Calculated properties

[DFT (r2SCAN)] rock salt zinc sulphide: bulk modulus = 98 GPa; vs lab value: bulk modulus = 85 GPa (high-pressure phase, powder, isothermal, extrapolated to zero pressure, derivative assumed 4, static compression)
[HSE06, as a correction to r²SCAN+rVV10] Al1 Au1 B4 Cd4 F28 (001) (No. 2): ionisation energy by HSE06 = 12.21 eV, electron affinity by HSE06 at the most stable face = 8.58 eV
[DD-RSH-CAM with spin-orbit coupling] Bi1 Li1 S2 (No. 67): calculated band gap = 1.34 eV
[DFT (r2SCAN)] Ag1 Al2 Bi4 N4 Zr8 (No. 6): volume = 19.5 Å³/atom
[r²SCAN+rVV10] Al8 Ba2 La5 Na1 Zn16 (No. 47): bulk modulus = 58 GPa
[r²SCAN+rVV10] ordered HgTe0.2S0.8 (No. 82): shear modulus = 13 GPa, Young's modulus = 36 GPa
[DFT (r2SCAN)] CsCuU2V2O12 (Pc): energy of formation = -2.71 eV/atom
[DFT (r2SCAN)] Mg1 Nb3 Ru4 (No. 139): net moment = 0.00 μB/atom
[DFT (r2SCAN)] K1 Si2 (No. 164): net moment = 0.00 μB/atom
[DFT (r2SCAN)] ordered CdTe0.75S0.25 (No. 160): electronic permittivity by r2SCAN = 7.23
[DFT (r2SCAN)] Ba6 O18 Ta3 W1 Zn2 (No. 139), neutral O monovacancy (VO), O-rich: defect formation energy = 5.79 eV
[DFT (r2SCAN)] Ni1 V1 (No. 123): energy of formation = -0.18 eV/atom
[DFT (r2SCAN)] Bi2 Ge5 Lu4 Mg5 O24 (No. 122): energy of formation = -2.61 eV/atom
[r²SCAN+rVV10] K2 Nb1 Ta1 Te4 (11-20) (No. 187): ionization energy = 3.57 eV
[hybrid DFT (HSE06)] ordered BeSe0.25S0.75 (No. 186): energy of formation = -1.12 eV/atom
[DFT (r2SCAN)] modderite (cobalt arsenide), (010) surface plane, slab: large: adsorption energy of H by r2SCAN = -0.18 eV, adsorption energy of S by r2SCAN = -0.96 eV, adsorption energy of H less that of S by r2SCAN = 0.79 eV
[r²SCAN+rVV10] As1 In1 Se4 Zn4 (03-1) (No. 1): surface energy = 0.64 J/m2
[DFT (r2SCAN)] β-Si3N4 (P63/m), (11-20) surface: semilocal electron affinity = 1.06 eV, semilocal ionisation energy = 6.06 eV; vs lab value: Si3N4 (amorphous): electron affinity = 2.1 eV
[DFT (r2SCAN)] beryllium carbide (No. 225): energy of formation = -0.29 eV/atom; vs lab value: formation enthalpy = -116.9 kJ/mol (298 K)
[DFT (r2SCAN)] RhPt4 (I4/m), (121) surface: work function = 5.58 eV
[DFT (r2SCAN)] N2 Pb2 Sc3 (No. 164): energy of formation = -1.31 eV/atom
[DFT (r2SCAN)] ordered Mg0.75Zn0.25Te (103) (No. 121): surface energy = 0.46 J/m2
[r²SCAN+rVV10] Ca3 Cd1 O4 (No. 123): density = 4.59 g/cm³, energy above competing phases = 2 meV/atom, cohesive energy = 5.22 eV/atom
[r²SCAN+U] ζ-V2O5 (C2/m): shear modulus = 38 GPa, Young's modulus = 95 GPa